DFT results

Calculations on the elementary step CHC* + O* → C2* + OH* on Ir(111) with optB88-vdW//rev-vdW-DF2 (remark: not checked against measurements) yield a reaction energy for separately adsorbed reactants and products of 1.00 eV.
With optB88-vdW//rev-vdW-DF2, we obtain for the reaction Rh(hfac)* → Rh* + hfac* on Rh(111) (hfac: hexafluoroacetylacetonate) (remark: this method puts whole depositions too far uphill) a reaction energy for separately adsorbed reactants and products of 0.15 eV.
With r²SCAN+rVV10, we obtain for the reaction O-H* + Si(NCO)4 → O-Si(NCO)3* + HNCO on amorphous SiO2 surface with an OH density of 4.1 nm⁻² (1.45 nm² of surface per supercell) (remark: not checked against measurements; one patch of a glass that a learned potential made; the slab has a lower form) a reaction energy from the separated reactants to the adsorbed products of -1.06 eV, a reaction energy to the fully separated products, referenced to the separated reactants of -0.47 eV and a by-product desorption energy of 0.59 eV.
With RPBE//r²SCAN+rVV10, we obtain for the reaction SiHCl(g) → SiHCl* (addition to dangling bonds; the Si atom bridges the two sites) at two bonded surface atoms (bare Si and bare C) on otherwise H-passivated 4H-SiC(11-20) (slab model with a 1.07 nm² lateral cell) (remark: not checked against measurements) a reaction energy ΔE, separated reactants → product of -2.02 eV.
With optB88-vdW//rev-vdW-DF2, we obtain for the reaction Ru(dmbd)(CO)3* → Ru(dmbd)(CO)2* + CO* on Ru(0001) (dmbd: 2,3-dimethylbutadiene) (remark: this method puts whole depositions too far uphill; a ligand is bound by another atom than usual) a reaction energy for separately adsorbed reactants and products of -0.41 eV.
Calculations on the elementary step Al(C2H5)3Cl* + TiCl3* → Al(C2H5)2Cl* + Ti(C2H5)Cl3* on Al-terminated Al3Ti(110) with optB88-vdW//rev-vdW-DF2 (remark: this method puts whole depositions too far uphill) yield a reaction energy for separately adsorbed reactants and products of -0.54 eV.
With PBE0-D3(BJ) on r²SCAN+rVV10 geometries, we obtain for the reaction Si-Si + HF → Si-F + H-Si of one molecule with one Si-Si bond in a-SiOₓ (x = 1.5, Si44O66 model) (cleaving one typical 2.32 Å bond, attacked Si center with 3 O and 1 Si ligands, leaving Si with 2 O and 2 Si, angles to the bond at the leaving atom 97°, 109° and 130°) (remark: the same calculation in r2SCAN+rVV10 missed its lab check on reaction energies; the glass is a bond-switching model) an E(product) − E(empty glass) − E(free molecule) of -0.32 eV.
With ωB97M-V//r²SCAN+rVV10 with a CCSD(T) cluster correction, we obtain for the etch step (*Si)SiF3 + HCl(g) → *SiH + SiClF3(g) (HCl breaking the last Si-Si back bond; once the site has reacted with 2 HF) on Si(111) capped by a monolayer of H, one on each topmost Si (periodic surface cell, 1.15 nm² in area) (remark: not checked against measurements; other bonds change too) a reaction energy from the separated reactants to the adsorbed products, before desorption of -0.66 eV.
Calculations on the dissociation of adsorbed MoOBr into adsorbed MoO and Br on Mo(111) with optB88-vdW//rev-vdW-DF2 (remark: this method puts whole depositions too far uphill) yield a reaction energy for separately adsorbed reactants and products of -0.07 eV.
With rev-vdW-DF2, we obtain for the surface reaction SiH3N(CH3)2(a) → N(CH3)2(a) + SiH3(a) over Si-terminated PtSi(011) (axes b < a < c) (remark: not checked against measurements) a reaction energy for separately adsorbed reactants and products of -0.66 eV.
Calculations on cyclo[CCHCH2CHCHCHCHCH]* + O* → cyclo[CCCH2CHCHCHCHCH]* + OH* on Cu(111) with r²SCAN+rVV10//rev-vdW-DF2 (remark: not checked against measurements) yield a reaction energy for separately adsorbed reactants and products of -0.32 eV.
With rev-vdW-DF2, we obtain for CNH2(ads) → CNH(ads) + H(ads) on Si-terminated RhSi(011) (MnP type, axes b < a < c) (remark: not checked against measurements) a reaction energy for separately adsorbed reactants and products of -0.05 eV.
With r²SCAN+rVV10, we obtain for the reaction AlEt3 → C6H14Al* + H* (by C-H scission; AlEt3 = triethylaluminium) on bare W(110) (1.13 nm² cell) (remark: not checked against measurements) a reaction energy from the separated reactants to the adsorbed products of -3.30 eV.
Calculations on Me-amd* + SiCl2* formation from SiCl2N(C(CH3)(NCH3))(CH3)* on (110)-oriented, Ru/Si-terminated RuSi in its CsCl-type phase (Me-amd: N,N'-dimethylacetamidinate) with r²SCAN+rVV10//rev-vdW-DF2 (remark: not checked against measurements) yield a reaction energy for separately adsorbed reactants and products of 0.13 eV.
Calculations on the reaction HCN* → CN* + H* on Si-terminated C54-TiSi2(111) with RPBE//rev-vdW-DF2 (remark: not checked against measurements; the surface itself rearranges) yield a reaction energy for separately adsorbed reactants and products of 0.55 eV.
With rev-vdW-DF2, we obtain for the conversion of adsorbed AlH(CH3)2Cl and adsorbed Rh(CO)2 into adsorbed Al(CH3)2Cl and adsorbed RhH(CO)2 on Al/Rh-terminated RhAl(110) (remark: this method puts whole depositions too far uphill; a bond is so stretched that an adsorbate may be little more than its pieces) a reaction energy for separately adsorbed reactants and products of 0.43 eV.
With PBE0-D3(BJ) on r²SCAN+rVV10 geometries, we obtain for the reaction Si-N + H2O → Si-OH + H-N of one molecule with one Si-N bond in amorphous Si44N62H26 (a model of SiN:H at 20 at.% H concentration) (minimum over the sampled bonds of this type) (remark: the same calculation in r2SCAN+rVV10 missed its lab check on reaction energies; the glass is a bond-switching model; includes a lasting rearrangement of the glass) an E(product) − E(empty glass) − E(free molecule) of -1.59 eV.
With r²SCAN+rVV10//rev-vdW-DF2, we obtain for the reaction cyclo[C(CH2CH3)CH2CH2CHCH]* → EtCpH* + H* on Al/Co-terminated CoAl(110) (EtCpH: 1-ethylcyclopentadiene) (remark: not checked against measurements; the slab's lower magnetic state isn't used) a reaction energy for separately adsorbed reactants and products of -0.88 eV.
Calculations on the reaction Mo((CH3)3CN)2(N(CH3)2)(NH3)* → Mo((CH3)3CN)2(N(CH3)2)* + NH3* on Mo/N-terminated β-Mo2N(001) with rev-vdW-DF2 (remark: this method puts whole depositions too far uphill; the program warned about an electronic state) yield a reaction energy for separately adsorbed reactants and products of -0.64 eV.
Calculations on the reaction MoO2Cl2 → MoO2Cl* + Cl* at a full inhibitor layer of trimethoxy(propyl)silane (bound by Si(nPr)(OMe)3 → SiC6H15O3* + ½ H2; 1.8 per nm²) on Pt (111), bare (1.67 nm² of surface per supercell) with r²SCAN+rVV10 (remark: not checked against measurements) yield a reaction energy from the separated reactants to the adsorbed products of -1.51 eV.
With r²SCAN+rVV10, we obtain for the reaction HfCp2Cl2 → Hf(C5H5)2Cl* + Cl* (HfCp2Cl2 = dichlorobis(cyclopentadienyl)hafnium) on clean TiN (100) facet (1.16 nm² of surface per supercell) (remark: not checked against measurements) a reaction energy from the separated reactants to the adsorbed products of -1.08 eV.
Calculations on the reaction MoF5* → MoF4* + F* on Si-terminated tetragonal MoSi2(112) with RPBE//rev-vdW-DF2 (remark: this method puts whole depositions too far uphill) yield a reaction energy for separately adsorbed reactants and products of -1.08 eV.
With r²SCAN on r²SCAN+rVV10 geometries, we obtain for the reaction Si-O + HF → Si-F + H-O of one molecule with one Si-O bond in a-SiOₓ (x = 1.75, Si40O70 model) (one typical bond, r = 1.62 Å, θ(Si–O–Si) = 135°, nearest neighbors of attacked Si: 4 O, of leaving O: 2 Si) (remark: the same calculation in r2SCAN+rVV10 missed its lab check on reaction energies; the glass is a bond-switching model; the attacked bond doesn't fully break) an E(product) − E(empty glass) − E(free molecule) of 0.80 eV.
Calculations on the ligand transfer Cl* + H(Me2amd) → Me2amd* + HCl (Me2amd = N,N'-dimethylacetamidinate), which hands Me2amd to a top Cu atom (originally bonded to 4 Cl) on CuCl2(001) facet (periodic surface cell, 1.67 nm² in area) with r²SCAN+rVV10 (remark: not checked against measurements; a lower magnetic state may exist; a surface atom is also pulled from its site; its electronic state is in doubt) yield a reaction energy from the separated reactants to the adsorbed products, before desorption of 1.42 eV.
With r²SCAN+rVV10//rev-vdW-DF2, we obtain for the elementary step Ta(NH3)F* → Ta(NH2)(HF)* on the N termination of ε-TaN(10-11) (remark: this method puts whole depositions too far uphill) a reaction energy for separately adsorbed reactants and products of 1.57 eV.
With r²SCAN+rVV10, we obtain for the etch step *ReO3 + *F → ReO3F(g) (the Re is an adatom, and takes F from the terrace) on Re(0001) with 1.0 F per nm² on its terrace (1.05 nm² cell) (remark: not checked against measurements; the product is barely a minimum) an E_rxn to the adsorbed product state of 0.97 eV and an E_des of the gaseous product of 2.44 eV.
Calculations on the ligand transfer F* + BCl3 → Cl* + BFCl2, which hands Cl to a top Mg atom (originally bonded to 5 F) on MgF2(110) (1.58 nm² cell) with ωB97M-V//r²SCAN+rVV10 (remark: not checked against measurements; the ligand ends on another atom) yield an energy of the separated products relative to the separated reactants of -0.29 eV.
Calculations on the reaction Ni(CH2CCH2)* → Ni* + CH2CCH2* on Si-terminated NiSi2(111) with rev-vdW-DF2 (remark: this method puts whole depositions too far uphill) yield a reaction energy for separately adsorbed reactants and products of -0.34 eV.
With rev-vdW-DF2//r²SCAN+rVV10, we obtain for the reaction O-H* + WCl5 → O-WCl4* + HCl at a full inhibitor layer of aniline (bound by aniline + OH* → C6H6N* + H2O; 4.5 per nm²), less one molecule per cell, on amorphous Al2O3 with 7.2 OH per nm² (1.11 nm² cell) (remark: not checked against measurements; a surface atom is drawn up, over an unknown barrier; one patch of a glass that a learned potential made; the slab has a lower form) a reaction energy from the separated reactants to the adsorbed products of 0.31 eV and a reaction energy to the fully separated products, referenced to the separated reactants of 0.65 eV.
Calculations on the elementary step Si2H6* → SiH3SiH2* + H* at the Co/Si-terminated (100) surface of CoSi with optB88-vdW//rev-vdW-DF2 (remark: not checked against measurements) yield a reaction energy for separately adsorbed reactants and products of -0.39 eV.
Calculations on the reaction Si-O + H2O → Si-OH + H-O of one molecule with one Si-O bond in amorphous Y2Si2O7 (at one 1.7 Å bond picked for a low product, with the attacked Si bonded to 4 O, and the leaving O to 2 Si and 1 Y at angles of 128° and 139° to the bond) with r²SCAN+rVV10 (remark: this method missed its lab check on reaction energies; a learned potential made the glass; other bonds change too; the search is unsure in glasses with a metal) yield an E(product) − E(empty glass) − E(free molecule) of -1.07 eV.
Calculations on the etch step (*Ge)2(*SiF)GeF + F(g) → (*Ge)(*SiF)GeF2 + *Ge• (F• breaking the Ge-Ge back bond) on Si0.5Ge0.5(100)-(2×1), with one F on each dimer atom (1.22 nm² cell) with rev-vdW-DF2//r²SCAN+rVV10 (remark: not checked against measurements; its electronic state is in doubt; one random arrangement of the alloy) yield a ΔE_rxn (separated reactants → product) of -3.36 eV.